Calculated properties

Y2Ti2GeSi (P4mm) / DFT-PBEsol / cell volume per atom: 20.2 Å³/atom